{"formula": "monoclinic HfO2", "sg": "P21/c", "case": "Ca on Hf's site", "xc": "HSE06", "M_tot (q = -2) [Bohr magnetons]": 0}